First-principles data

## substrate-free HfO$_{2}$ film 6 cation layers thick, cut parallel to the (010) plane of the monoclinic P21/c crystal, 2×1 cell, bare
r²SCAN+rVV10 results
remark: not checked against measurements
diagonal component of the surface stress tensor along the 10.17 Å cell edge (tension positive): 0.90 N/m
surface stress in the in-plane direction orthogonal to the 10.17 Å edge of the surface cell (positive values tensile): 5.22 N/m
shear surface stress along the 10.17 Å cell edge (absolute value): 0.34 N/m